BEEF-vdW run on Ra2ScWO6 in Fm-3m, Ta at the W position, substitution level 1/4 (remark: doubtful: it includes the strain energy of another functional's geometry) finished: substitution energy = -3.1 eV